Calculated properties

| formula | symmetry | case | method | remark | result |
|---|---|---|---|---|---|
| Sr2LaTe3 | - | (11-20)-oriented slab, ≈9-Å-thick layer, film plane {110} in the underlying cubic frame | HISS+SOC | - | computed energy band gap 0.00 eV |
| orthorhombic V4Cr3Ru | Pmmm | neutral vanadium vacancy (next to 6 Cr, 2 Ru and 6 V), 32-atom supercell | r²SCAN | - | near-Fermi-level density of states (DOS, window half-width ≈ 0.4 eV) 0.791 states/eV per atom |
| monoclinic EuPt2Si2 | C2/m | - | GGA-PBEsol | - | near-Fermi-level density of states (DOS, window half-width ≈ 0.4 eV) 1.498 states/eV per atom; largest atomic spin magnetic moment 6.647 μB |
| triclinic ReWCr10 | P-1 | - | optB88-vdW | - | computed energy band gap 0.00 eV |
| La2IrGe | - | (100)-oriented slab, around 11 Å in thickness, indices relative to the ordered structure's axes | GGA-PBEsol | - | near-Fermi-level density of states (DOS, window half-width ≈ 0.2 eV) 0.810 states/eV per atom |
| beta-Co | - | silicon at a substitutional site, site fraction 1/27 | PBEsol+DMFT | - | highest long-lived on-site d-electron moment in the paramagnetic (PM) phase 0.625 μB; largest instantaneous d-shell moment m_inst 1.586 μB |
| rhombohedral ZnNbF6 | R-3 | - | r²SCAN | doubtful: the average over energy may be far from the value at the Fermi level itself, and can even change the other way | near-Fermi-level density of states (DOS, window half-width ≈ 0.4 eV) 0.975 states/eV per atom |
| tetragonal HfNiGe2 | P4/nmm | - | BLYP | - | near-Fermi-level density of states (DOS, window half-width ≈ 0.2 eV) 0.576 states/eV per atom |
| Sr3AsClBr2 | P4/mmm | neutral Br-on-Cl antisite, 28-atom cell | optPBE-vdW | - | computed max. energy gap near EF 1.517 eV; computed E_gap (HOMO-LUMO) 1.517 eV |
| monoclinic CuIrS2 (1 0 0) surface | P21/m | 11.8 Å thick film | HSE12 | - | computed minimum direct band gap 2.254 eV |
| tetragonal Cs2HfBrCl4I | I4mm | - | PET-OMat-S+D3(BJ) (machine-learned potential) | - | elastic stiffness constant C44 8.02 GPa; maximum zone-centre vibrational frequency of the computational cell 302.2 1/cm; mixing energy relative to Cs2HfBr5I and Cs2HfCl5I in the I4mm structure -1.808 meV/atom; Poisson's ratio (Voigt–Reuss–Hill average) 0.288; longitudinal wave speed cL in a polycrystal 2.162 km/s; transverse acoustic velocity vT in polycrystalline form 1.180 km/s |
| cubic Rb2NbCl6 | Fm-3m | substitutional oxygen on the chlorine site, site fraction 1/24 | r²SCAN | - | near-Fermi-level density of states (DOS, window half-width ≈ 0.4 eV) 0.691 states/eV per atom |